When Rb7Au3W2O8 (space group #111) is calculated with r²SCAN+rVV10, the net magnetization is 0.00 Bohr magnetons per atom.
We ran r²SCAN+rVV10 on Tl17O7Br3 (space group P63/mmc) and found that its cell volume per atom is 24.6 Å^3/atom.
We ran DFT-r2SCAN on CsAu2GaAl (space group #129) and found that its ΔHf is -0.28 eV/atom.
We ran DFT-r2SCAN on Zn2HfTiN4 (space group #82) and found that its ΔHf is -1.07 eV/atom.
We ran DFT-r2SCAN on corundum-type Mg4Ta2O9 (space group P-3c1) and found that its high-frequency dielectric constant is 3.59, its min. optical phonon freq. (Γ point) is 77 cm^-1 and its highest optical phonon frequency for q → 0 including the nonanalytic term is 818 cm^-1.
When RbK2Ba2Bi3 (space group I-42m) is calculated with r²SCAN+rVV10, the ΔHf is -0.76 eV/atom.
When Cs2CeCl6 (space group #164) is calculated with r²SCAN+rVV10, the highest value of the Brillouin figure n⁷p²/(ρv) is 433.2 10⁻⁹ m² s/kg, the orientation-averaged dn/dp is 42.50 10⁻³ per GPa, the maximum stress-optic coefficient is 17.7 per TPa and the maximum acousto-optic figure of merit M2 for longitudinal waves is 39.48 10⁻¹⁵ s³/kg.
We ran DFT-r2SCAN on Ca(N3)2 (space group #68) and found that its ΔHf is -0.15 eV/atom. Measurements on Ca(N3)2 (Fddd) find a formation enthalpy of 3.5 kcal/mol, or 0.0217 eV/atom (298 K).